- CdHg$_2$Zn$_3$Se$_6$ [Cm]: MACE-MPA-0 (machine-learned potential) (remark: without LO-TO splitting) highest Γ-point phonon frequency 192 cm-1
- GeSi$_2$C$_2$Sn [Cm], (010) surface plane, film thickness 5.2 Å: PET-OMat-S (machine-learned potential) surface formation energy 1.27 J m-2
- PbSnSTe [R3m]: MACE-MPA-0 (machine-learned potential) (remark: doubtful: the cell is unstable against strain in DFT) bulk modulus 27 GPa
- Ti$_4$W$_2$NbMoSi$_8$ [Amm2]: r²SCAN theoretical density 6.821 g/cc, average nearest-neighbor distance ⟨d$_{NN}$⟩ 2.583 angstrom, unit-cell edge length a 7.903 angstrom, lattice parameter b 6.329 angstrom, cell length c 9.468 angstrom, average distance from Mo to its 12 nearest neighbors 2.780 angstrom
- InAl5 [C2/m]: MACE-MPA-0 (machine-learned potential) average volume per atom 18.1 Å³ per atom
- CaZnO2 [P-4m2], Sn substituting for Zn, 1 in 8: PBEsol unit-cell edge length a 3.841 angstrom, cell length c 3.667 angstrom, avg. dopant–NN distance (4 neighbors) 2.220 angstrom, atomic volume change ΔΩ/Ω$_0$ 4.815 %
- Ni$_2$GeSi [P2$_1$/m]: PBE unit-cell edge length a 5.292 angstrom, lattice parameter b 3.405 angstrom, cell length c 5.769 angstrom, theoretical density 6.966 g/cc, average nearest-neighbor distance ⟨d$_{NN}$⟩ 2.317 angstrom, angle between the a and c axes of the conventional cell 90.03 °
- Cs$_2$SnGeBr$_6$ [P4/mmm]: PBEsol average volume per atom 35.6 Å³ per atom
- CdBiS$_2$Cl [Pnma], (001) surface plane, film thickness 6.3 Å: HSE06@PBE ionization energy 6.11 eV
- AuYSe$_2$ [P3m1]: PET-OMat-S (machine-learned potential) bulk modulus 29 GPa
- Co$_2$Pd [I4/mmm], (110) surface plane, film thickness 7.4 Å: PBEsol surface formation energy 2.31 J m-2
- Ga2Al2PN3 [Fmm2]: PBE calculated minimum direct energy gap 1.171 eV